1. clean Ta(110) single-crystal surface, ordered monolayer of the phosphonic acid C4H11O3P (R-PO(OH)2 → RPO3H* + ½ H2, R = butyl), molecular coverage 4.35 nm⁻², 1 per periodic cell: optB88-vdW on rev-vdW-DF2 geometries (remark: not checked against measurements) reaction energy per molecule (from the uncoated surface and the gas, negative if favourable) -3.59 eV
2. interstitial O in amorphous In-Ga-Zn oxide (In:Ga:Zn = 5:1:3), at a site where it rests at charge 0 as a peroxide ion, with O bonded to Ga at 1.92 Å, In at 2.46 Å, In at 2.61 Å, and O bonded to Zn at 2.11 Å, In at 2.15 Å, Fermi level at the conduction band minimum, against ½O2: DD-PBE0 (remark: a learned potential made the glass; not checked against measurements, and a related check on crystals missed; one site in one model) formation energy (charge 0) 1.01 eV, formation energy (charge -2) -1.16 eV